Computed values

Al2 N5 Sc2 Y1 (R3m, no. 160) (+1.5% biaxial strain parallel to (0001)) was studied in HSE, where its volume equals 10.9 Å³ per atom.
As1 Cd1 P1 Sn1 (R3m, no. 160) was studied in HSE, where its volume equals 27.2 Å³ per atom.
Within LDA, C1 Sb1 Zr2 (P63/mmc, no. 194) is found to have a density of states within about 0.2 eV of the Fermi level of 0.491 states/eV per atom.
Within QSGW, ScCa2BiO6 (R3) (+2.25% shear strain between [0001] and [11-20]) is found to have a computed smallest direct gap of 5.347 eV.
Within HSE, Au1 Br1 Ca2 O2 (R-3m, no. 166) is found to have a computed smallest direct gap of 4.072 eV, a hole mass (harmonic mean over directions) of 0.839 m_e, a shear modulus (Hill average) of 24.16 GPa, a Young's modulus (Hill average) of 63.89 GPa, an elastic constant C11 of 99.44 GPa and an elastic constant C12 of 47.11 GPa.
Within r²SCAN, TiTaAlC (P-6m2) is found to have a resistivity at 300 K of 20.8 μΩ cm.
Within HSE, Ga5 Hf1 (Cmmm, no. 65) is found to have a lowest optical phonon at the zone centre (negative if imaginary) of 46.01 cm⁻¹.
Within r2SCAN+rVV10, ordered TiSi0.75Ge0.25 (C2/m, no. 12) (remark: doubtful: it includes the strain energy of another functional's geometry) is found to have a formation energy of -0.53 eV per atom.
Within HSE, Co1 Mn1 Ni1 Pt1 (Pmmm, no. 47) (+1.5% biaxial strain parallel to (001)) is found to have a net magnetic moment of 1.89 μB per atom.
Cs2 I2 O1 S5 (Cm, no. 8) was studied in r²SCAN, where its volume equals 31.7 Å³ per atom.
ordered Mg0.25Zn0.25Hg0.5S (I-42m, no. 121) (with the lattice vectors of MgCdHg2S4) was studied in HISS, where its lowest optical phonon at the zone centre (negative if imaginary) equals 38.34 cm⁻¹.
ordered CuGaS0.5Te1.5 (C2, no. 5) (+1% biaxial strain parallel to (001)) was studied in GGA-PBEsol, where its lowest optical phonon at the zone centre (negative if imaginary) equals 60.51 cm⁻¹.
Mg2 Pt1 (C2/c, no. 15) was studied in PET-OMAD-S (machine-learned potential) (remark: without LO-TO splitting), where its highest zone-center phonon frequency equals 374 cm⁻¹.
Within SevenNet-0 (machine-learned potential), As2 Ir1 Mn1 Sr1 (F222, no. 22) is found to have a volume of 20.2 Å³ per atom.
Within GGA-PBEsol, La1 O2 Rb1 (R-3m, no. 166) is found to have a computed smallest direct gap of 3.349 eV.
Within r²SCAN, Sn3SiGe4 (Cm) (at 0.5 GPa) is found to have a lattice constant a of 14.10 Å, a lattice constant b of 4.209 Å, a lattice constant c of 7.325 Å, a density of 5.233 g/cm³, a mean distance to the nearest neighbour of 2.524 Å and a shortest distance from Ge to its first shell of neighbours of 2.466 Å.